DFT results

the gas-phase ligand exchange PtF6 + TiCl4 → PtClF5 + TiCl3F was studied in ωB97X-D3(BJ), where its 298 K reaction entropy at 1 bar equals 29.4 J/(mol K) and its reaction zero-point energy change ΔE_ZPE equals -1.5 kJ/mol.
the gas-phase protolysis InF3 + PH3 → In(PH2)F2 + HF was studied in ωB97X-D3(BJ), where its 298 K reaction entropy at 1 bar equals 6.9 J/(mol K) and its reaction zero-point energy change ΔE_ZPE equals 2.6 kJ/mol.
InHF2 + AlH3 → InH2F + AlH2F (gas-phase ligand exchange) was studied in ωB97X-D3(BJ), where its 298 K reaction entropy at 1 bar equals 7.4 J/(mol K) and its reaction zero-point energy change ΔE_ZPE equals 2.3 kJ/mol.
the gas-phase ligand exchange WHF5 + AlH3 → WH2F4 + AlH2F was studied in ωB97X-D3(BJ), where its 298 K reaction entropy at 1 bar equals 4.5 J/(mol K) and its reaction zero-point energy change ΔE_ZPE equals 7.7 kJ/mol.
Within ωB97X-D3(BJ), TiH3Br + SiH4 → TiH4 + SiH3Br (gas-phase ligand exchange) is found to have a 298 K reaction entropy at 1 bar of -1.6 J/(mol K) and a reaction zero-point energy change ΔE_ZPE of -3.8 kJ/mol.
the gas-phase insertion Al(CH3)2Cl + SiHCl → Al(SiHCl2)(CH3)2 was studied in ωB97X-D3(BJ), where its 298 K reaction entropy at 1 bar equals -150.1 J/(mol K) and its reaction zero-point energy change ΔE_ZPE equals 9.3 kJ/mol.
Within ωB97X-D3(BJ), the gas-phase silylation Ni(CH2CHCH2)Cp + SiHCl3 → Ni(SiCl3)Cp + CH3CHCH2 (remark: a ground state's spin is unsure) is found to have a 298 K reaction entropy at 1 bar of 47.3 J/(mol K) and a reaction zero-point energy change ΔE_ZPE of 1.4 kJ/mol.
Within ωB97X-D3(BJ), the gas-phase abstraction Sc(Me-amd)3 + CH3 → Sc(CH3NC(CH2)NCH3)(Me-amd)2 + CH4 (Me-amd: N,N'-dimethylacetamidinate) is found to have a 298 K reaction entropy at 1 bar of 9.8 J/(mol K) and a reaction zero-point energy change ΔE_ZPE of 1.6 kJ/mol.
the gas-phase silylation reaction Zr(N(CH3)2)4 + Si2H6 → Zr(N(CH3)2)3(SiH3) + SiH3N(CH3)2 was studied in ωB97X-D3(BJ), where its 298 K reaction entropy at 1 bar equals 9.6 J/(mol K) and its reaction zero-point energy change ΔE_ZPE equals 6.4 kJ/mol.
Within ωB97X-D3(BJ), InF3 + SiH2Cl2 → InHF2 + SiHCl2F (gas-phase ligand exchange) is found to have a 298 K reaction entropy at 1 bar of 7.4 J/(mol K) and a reaction zero-point energy change ΔE_ZPE of -2.3 kJ/mol.
Within ωB97X-D3(BJ), the protonolysis reaction W(OH)Br4(g) + H2O(g) → W(OH)2Br3(g) + HBr(g) is found to have a 298 K reaction entropy at 1 bar of -4.8 J/(mol K) and a reaction zero-point energy change ΔE_ZPE of -5.6 kJ/mol.
the gas-phase insertion In(CH3)3 + GeH2 → In(GeH2CH3)(CH3)2 was studied in ωB97X-D3(BJ), where its 298 K reaction entropy at 1 bar equals -145.9 J/(mol K) and its reaction zero-point energy change ΔE_ZPE equals 16.7 kJ/mol.
Within ωB97X-D3(BJ), the gas-phase reaction MoOCl4 + SiF(OSiH3)3 → MoOCl3F + SiCl(OSiH3)3 (second reactant: a molecular model of a fluoride; surface modeled: silica) is found to have a 298 K reaction entropy at 1 bar of 20.2 J/(mol K).
VCl4 + Zn(C2H5)2 → V(C2H5)Cl3 + Zn(C2H5)Cl (gas-phase ligand exchange) was studied in ωB97X-D3(BJ), where its 298 K reaction entropy at 1 bar equals 7.6 J/(mol K) and its reaction zero-point energy change ΔE_ZPE equals 0.3 kJ/mol.
Within ωB97X-D3(BJ), the protonolysis reaction Ta(OH)3I2(g) + H2O(g) → Ta(OH)4I(g) + HI(g) is found to have a 298 K reaction entropy at 1 bar of -8.8 J/(mol K) and a reaction zero-point energy change ΔE_ZPE of -8.9 kJ/mol.
Within ωB97X-D3(BJ), the abstraction reaction AlH(CH3)2 + F → AlH(CH2)(CH3) + HF in the gas phase is found to have a 298 K reaction entropy at 1 bar of 12.0 J/(mol K) and a reaction zero-point energy change ΔE_ZPE of -7.6 kJ/mol.
Within ωB97X-D3(BJ), the protonolysis reaction WOCl3I(g) + HI(g) → WOCl2I2(g) + HCl(g) is found to have a 298 K reaction entropy at 1 bar of -8.1 J/(mol K) and a reaction zero-point energy change ΔE_ZPE of 1.7 kJ/mol.
Within ωB97X-D3(BJ), the gas-phase ligand exchange AlHF2 + AlH3 → 2 AlH2F is found to have a 298 K reaction entropy at 1 bar of 10.1 J/(mol K) and a reaction zero-point energy change ΔE_ZPE of 1.2 kJ/mol.
the gas-phase oxidative addition Rh(hfac)(CO) + HI → RhH(hfac)I(CO) (hfac: hexafluoroacetylacetonate) was studied in ωB97X-D3(BJ), where its 298 K reaction entropy at 1 bar equals -148.9 J/(mol K) and its reaction zero-point energy change ΔE_ZPE equals 10.8 kJ/mol.
Within ωB97X-D3(BJ), RhH2Cl + SiH4 → RhH3 + SiH3Cl (gas-phase ligand exchange) is found to have a 298 K reaction entropy at 1 bar of -0.3 J/(mol K) and a reaction zero-point energy change ΔE_ZPE of 0.0 kJ/mol.
the protonolysis reaction SiBr2F2(g) + HF(g) → SiBrF3(g) + HBr(g) was studied in ωB97X-D3(BJ), where its 298 K reaction entropy at 1 bar equals -1.5 J/(mol K) and its reaction zero-point energy change ΔE_ZPE equals -3.6 kJ/mol.
Within ωB97X-D3(BJ), the gas-phase ligand exchange Nb((CH3)3CN)(N(CH3)2)3 + SiH(CH3)3 → NbH((CH3)3CN)(N(CH3)2)2 + Si(CH3)3(N(CH3)2) is found to have a 298 K reaction entropy at 1 bar of 33.8 J/(mol K) and a reaction zero-point energy change ΔE_ZPE of -2.4 kJ/mol.
Within ωB97X-D3(BJ), the gas-phase reaction of IrH(CO)3 with CH3OH giving the oxidative-addition product IrH2(CH3O)(CO)3 is found to have a 298 K reaction entropy at 1 bar of -173.9 J/(mol K) and a reaction zero-point energy change ΔE_ZPE of 2.7 kJ/mol.
Within ωB97X-D3(BJ), TaHF4 + AlH3 → TaH2F3 + AlH2F (gas-phase ligand exchange) is found to have a 298 K reaction entropy at 1 bar of 13.6 J/(mol K) and a reaction zero-point energy change ΔE_ZPE of 5.1 kJ/mol.